compound & symmetry & case & theory & remark & calculated energy band gap [eV] \\
\hline
GaSbO$_{4}$ & Pnc2 & - & hybrid DFT (HSE06) & - & 3.2 \\
Co2AlSi & - & (110) film, about 8 Å thick (on the ordered crystal's own axes), with In for the outermost Al & PBEsol+DMFT & - & 0.0 \\
AgCuZn$_{2}$ & I$\bar{4}$m2 & (100) face, 7.4 Å slab & hybrid DFT (HSE06) & - & 0.0 \\
SiSe & Cmc21 & - & HSE06+D3 & doubtful & 0.7 \\
Ba$_{2}$Se$_{3}$ & P$\bar{1}$ & - & hybrid DFT (HSE06) & - & 2.1 \\
Mg7In2 & P-31m & (10-10) surface, 9.5 Å film & WC & - & 0.0 \\
Ti$_{3}$VO$_{8}$ & Immm & (001) face, 9.7 Å slab & DFT (r2SCAN) & - & 0.0 \\
Pd$_{6}$BBi$_{2}$ & Fm$\bar{3}$m & (111) face, 14.5 Å slab & vdW-DF & - & 0.0 \\
AgHg2GaSeS3 & Cm & - & hybrid DFT (HSE06) & - & 1.1 \\
LuScCl$_{4}$Br$_{2}$ & C2 & - & rev-vdW-DF2 & - & 3.3 \\
Y$_{2}$Sc$_{2}$AlN$_{5}$ & C2/m & (100) face, 14.1 Å slab & hybrid DFT (HSE06) & - & 0.3 \\
PtCu$_{2}$ & - & slab cut parallel to the (001) plane, thickness ~11 Å, Fe replacing the outermost Cu atoms & HSEsol & - & 0.0 \\
LiBaP & P6$_{3}$/mmc & (11$\bar{2}$0) face, 4.5 Å slab & hybrid DFT (HSE06) & - & 0.7 \\
GeSc$_{2}$Te$_{4}$ & I$\bar{4}$m2 & - & DFT (PBEsol) & doubtful: the gap is so narrow that the bands may be crossed or inverted & 0.1 \\
MgSc$_{2}$Au$_{4}$In & - & slab cut parallel to the (11$\bar{2}$0) plane, ≈12-Å-thick layer, film plane {110} in the underlying cubic frame, outermost In exchanged for Ga & HSEsol & - & 0.0 \\
In2BiO5 & C2/c & (100) surface, 10.3 Å film & DFT (r2SCAN) & doubtful: the cells may differ in a second way, such as a distortion that only some of them made, so their differences needn't come from the stated change & 0.0 \\
Ca$_{2}$AsI & R$\bar{3}$m & - & hybrid DFT (HSE06) & - & 2.3 \\
LiSbO$_{3}$ & R$\bar{3}$c & (11$\bar{2}$0) face, 10.4 Å slab & DFT (r2SCAN) & - & 1.7 \\
Hf$_{4}$RuZn$_{3}$ & P4/mmm & (110) face, 11.5 Å slab & hybrid DFT (HSE06) & - & 0.0 \\
Rb2PtAs2 & Cmcm & (100) surface, 6.6 Å film & HISS & - & 1.3 \\
Zn$_{2}$VO$_{4}$ & C2/m & (100) face, 15.2 Å slab & DFT (PBEsol) & - & 0.0 \\
TlCO2H & - & (001) film, about 9 Å thick, with Se for the outermost O & HISS & - & 3.1 \\
Ti4Ru & R-3m & (11-20) surface, 6.6 Å film & hybrid DFT (HSE06) & - & 0.0 \\
CdHg2S3 & Imm2 & (100) surface, 10.4 Å film & hybrid DFT (HSE06) & - & 1.7 \\